Calculated properties

| Crystal | Space group | Functional | r²SCAN bandgap including SOC [eV] |
|---|---|---|---|
| AuCoS2 | P63/mmc, #194 | r2SCAN+SOC | 0.44 |
| NbNaSeS | P63mc, #186 | r2SCAN+SOC | 0.72 |
| C17H8Fe2O5 | P-1 | r2SCAN+SOC | 2.02 |
| Rb3K2CuSb2 | R-3m | r2SCAN+SOC | 1.26 |